DFT results

## 2×1-reconstructed Si<sub>0.5</sub>Ge<sub>0.5</sub>(100) surface, one H per dimer atom, after 0.8 H per square nanometre are replaced by F, reaction H(surface) + HF(g) → F(surface) + H2(g), 1.23 nm² supercell
RPA@PBEsol//r2SCAN+rVV10 results
remark: r2SCAN+rVV10 missed its lab check on metals; one random arrangement of the alloy
avg. reaction energy, zero to current coverage: -0.97 eV